- TiVN (titanium vanadium nitride) in No. 14, (001) face, 8.6 Å film: MS-B86bl work function Φ 3.0 eV
- Y5AuSe4 (yttrium gold selenide) in No. 87: SevenNet-l3i5 (machine-learned potential) volume 25 Å^3/atom
- Zr-Zn-Ga compound Zr4ZnGa in No. 124, neutral Zn on the Zr site (Zn_Zr), 24-atom cell, from the pure elements: PET-OMat-S (machine-learned potential) formation energy 0.8 eV
- PdAgTl2Cl6 (palladium silver thallium chloride) in No. 225, neutral missing Tl atom (V_Tl), 40-atom cell: MGGAC mean density of states in a window of roughly ±0.4 eV centred on E_F 0.257 states/eV per atom
- HfFeNiSi2 (hafnium iron nickel silicide) in No. 119, Zn at the Si position (Zn_Si), 1 in 10: r²SCAN mean density of states in a window of roughly ±0.4 eV centred on E_F 0.502 states/eV per atom
- Nb-Mn-Ni-Ga compound NbMnNiGa in No. 216: r²SCAN volume 13 Å^3/atom
- HfVCo2Si2 (hafnium vanadium cobalt silicide) in No. 31: r²SCAN volume 13 Å^3/atom
- Ti-Rh-Zn compound TiRh5Zn2 in No. 139, (100) face, 5.9 Å film: HSE12 calculated VBM–CBM gap 0.0 eV
- V2CGe(11-20) slab in No. 160, 4.4 Å film: r²SCAN calculated VBM–CBM gap 0.0 eV [lab value: bulk V2CGe (MAX phase, P63/mmc): band gap = 0 eV (a metal, no gap)]
- CrHfCN in No. 8: HSE calculated max. energy gap near E_F 0.331 eV, calculated gap between the highest occupied and lowest unoccupied levels 0.331 eV, maximum local spin moment 2.557 μ_B
- Lu-Pd-Al compound LuPdAl in No. 189, (10-10) face, 6.2 Å film: MACE-MPA-0 (machine-learned potential) γ_surf 1.3 J m⁻²
- Hf3TiS4Se4 in Cm, sheet, 1 layer: HSE03 VBM depth below vacuum 6.1 eV